1T-NbSe₂ (P-3m1, #164), Pb substitutional on Nb, 25% Pb
functional: PBEsol+DMFT
maximum PM-phase persistent d-shell moment: 0.133 μ_B
highest instantaneous on-site magnetic moment of the d electrons: 1.695 μ_B

Ni (Fm-3m), As substituting for Ni, 1 in 27
functional: PBEsol+DMFT
maximum PM-phase persistent d-shell moment: 0.309 μ_B
highest instantaneous on-site magnetic moment of the d electrons: 1.042 μ_B

Fe2GaAl (P4/mmm)
functional: PBEsol+DMFT
maximum PM-phase persistent d-shell moment: 0.639 μ_B
highest instantaneous on-site magnetic moment of the d electrons: 1.764 μ_B

Nb5CrCN5 (Pm)
functional: PBEsol+DMFT
remark: not the ground state
maximum PM-phase persistent d-shell moment: 2.855 μ_B
highest instantaneous on-site magnetic moment of the d electrons: 3.116 μ_B

Al₂Ru (I4/mmm, #139)
functional: PBEsol+DMFT
maximum PM-phase persistent d-shell moment: 0.054 μ_B
highest instantaneous on-site magnetic moment of the d electrons: 1.383 μ_B
quasi-particle mass in units of the bare band mass: 1.094

DyNi2P2 (I4/mmm), (100) surface, 3.8 Å film
functional: PBEsol+DMFT
maximum PM-phase persistent d-shell moment: 0.049 μ_B
highest instantaneous on-site magnetic moment of the d electrons: 0.967 μ_B
quasi-particle mass in units of the bare band mass: 1.126

Ge₄Hf₂Ta₄TiV (Amm2, #38)
functional: PBEsol+DMFT
maximum PM-phase persistent d-shell moment: 0.501 μ_B
highest instantaneous on-site magnetic moment of the d electrons: 2.022 μ_B
quasi-particle mass in units of the bare band mass: 1.166

MnCo3Fe6Ni6 (I4mm)
functional: PBEsol+DMFT
maximum PM-phase persistent d-shell moment: 3.115 μ_B
highest instantaneous on-site magnetic moment of the d electrons: 3.402 μ_B

In3TiGa5Sb9 (Cc), far pair
functional: PBEsol+DMFT
maximum PM-phase persistent d-shell moment: 1.120 μ_B
highest instantaneous on-site magnetic moment of the d electrons: 1.772 μ_B

LaYMn2Al6 (Fm-3m)
functional: PBEsol+DMFT
maximum PM-phase persistent d-shell moment: 0.230 μ_B
highest instantaneous on-site magnetic moment of the d electrons: 1.824 μ_B
quasi-particle mass in units of the bare band mass: 1.214

MoTe₈VW₂ (P3m1, #156)
functional: PBEsol+DMFT
maximum PM-phase persistent d-shell moment: 0.772 μ_B
highest instantaneous on-site magnetic moment of the d electrons: 2.009 μ_B

Co₄Cr (I4/m, #87)
functional: PBEsol+DMFT
maximum PM-phase persistent d-shell moment: 0.401 μ_B
highest instantaneous on-site magnetic moment of the d electrons: 2.093 μ_B
quasi-particle mass in units of the bare band mass: 1.688

O₆Sc₂SrTi (Pmn2₁, #31), Y substitutional on Sr, 1 in 4
functional: PBEsol+DMFT
maximum PM-phase persistent d-shell moment: 0.941 μ_B
highest instantaneous on-site magnetic moment of the d electrons: 1.349 μ_B

τ-MnAl (P4/mmm), Ag substituting for Mn, 1 in 16
functional: PBEsol+DMFT
maximum PM-phase persistent d-shell moment: 2.641 μ_B
highest instantaneous on-site magnetic moment of the d electrons: 3.026 μ_B

Zr3TiO8 (I-42m), neutral Ti-on-Zr antisite (8-fold site), 24-atom cell
functional: PBEsol+DMFT
maximum PM-phase persistent d-shell moment: 0.017 μ_B
highest instantaneous on-site magnetic moment of the d electrons: 1.180 μ_B

CoFeSn₄ (I422, #97)
functional: PBEsol+DMFT
maximum PM-phase persistent d-shell moment: 0.817 μ_B
highest instantaneous on-site magnetic moment of the d electrons: 1.882 μ_B
quasi-particle mass in units of the bare band mass: 1.739

CIn₂NV₄(10-10) surface (P-3m1, #164), 7.8 Å film
functional: PBEsol+DMFT
maximum PM-phase persistent d-shell moment: 0.854 μ_B
highest instantaneous on-site magnetic moment of the d electrons: 2.076 μ_B
quasi-particle mass in units of the bare band mass: 1.527

Cu₃MnTe₄ (P-43m, #215)
functional: PBEsol+DMFT
maximum PM-phase persistent d-shell moment: 3.180 μ_B
highest instantaneous on-site magnetic moment of the d electrons: 3.462 μ_B

1T-NbS₂, C substitutional on S, 12.5% C
functional: PBEsol+DMFT
maximum PM-phase persistent d-shell moment: 0.147 μ_B
highest instantaneous on-site magnetic moment of the d electrons: 1.675 μ_B

Co₂CsP₂(101) surface (I4/mmm, #139), 14.1 Å film
functional: PBEsol+DMFT
maximum PM-phase persistent d-shell moment: 0.437 μ_B
highest instantaneous on-site magnetic moment of the d electrons: 1.442 μ_B
quasi-particle mass in units of the bare band mass: 1.451

CoPd5As (P4/mmm)
functional: PBEsol+DMFT
maximum PM-phase persistent d-shell moment: 1.914 μ_B
highest instantaneous on-site magnetic moment of the d electrons: 2.015 μ_B

Fe₃Si (Fm-3m, #225), Sn substitutional on Si, 1 in 8
functional: PBEsol+DMFT
maximum PM-phase persistent d-shell moment: 2.329 μ_B
highest instantaneous on-site magnetic moment of the d electrons: 2.596 μ_B

Al₄GaNi₁₈Si (I4/mmm, #139)
functional: PBEsol+DMFT
maximum PM-phase persistent d-shell moment: 0.153 μ_B
highest instantaneous on-site magnetic moment of the d electrons: 1.007 μ_B
quasi-particle mass in units of the bare band mass: 1.629

CoHfSi(100) surface (P4/nmm, #129), 5.5 Å film
functional: PBEsol+DMFT
maximum PM-phase persistent d-shell moment: 0.332 μ_B
highest instantaneous on-site magnetic moment of the d electrons: 1.421 μ_B
quasi-particle mass in units of the bare band mass: 1.300

Sr3Fe2SnO9 (P-3), neutral Fe vacancy, 45-atom cell
functional: PBEsol+DMFT
maximum PM-phase persistent d-shell moment: 3.262 μ_B
highest instantaneous on-site magnetic moment of the d electrons: 3.483 μ_B

6R-S₂Ta, Ti substitutional on Ta (site 1 of 2), 1 in 8
functional: PBEsol+DMFT
maximum PM-phase persistent d-shell moment: 0.126 μ_B
highest instantaneous on-site magnetic moment of the d electrons: 1.499 μ_B

FeIr8 (I4/mmm), (100) surface, 8.1 Å film
functional: PBEsol+DMFT
maximum PM-phase persistent d-shell moment: 1.534 μ_B
highest instantaneous on-site magnetic moment of the d electrons: 2.312 μ_B
quasi-particle mass in units of the bare band mass: 1.520

Mn₃P₄Ru₃Zn (P-6m2, #187), Se substitutional on P (9-fold site), 1 in 12
functional: PBEsol+DMFT
maximum PM-phase persistent d-shell moment: 2.468 μ_B
highest instantaneous on-site magnetic moment of the d electrons: 2.934 μ_B

SmNi2Sb2 (P4/nmm)
functional: PBEsol+DMFT
remark: not the ground state
maximum PM-phase persistent d-shell moment: 0.054 μ_B
highest instantaneous on-site magnetic moment of the d electrons: 0.947 μ_B
quasi-particle mass in units of the bare band mass: 1.187

FePt₅ (P4/mmm, #123)
functional: PBEsol+DMFT
maximum PM-phase persistent d-shell moment: 2.606 μ_B
highest instantaneous on-site magnetic moment of the d electrons: 2.826 μ_B

AsCuO₄ (I4₁md, #109)
functional: PBEsol+DMFT
maximum PM-phase persistent d-shell moment: 0.229 μ_B
highest instantaneous on-site magnetic moment of the d electrons: 0.997 μ_B
quasi-particle mass in units of the bare band mass: 1.557

Mn₈N(111) surface (Fm-3m, #225), 12.4 Å film
functional: PBEsol+DMFT
maximum PM-phase persistent d-shell moment: 2.936 μ_B
highest instantaneous on-site magnetic moment of the d electrons: 3.300 μ_B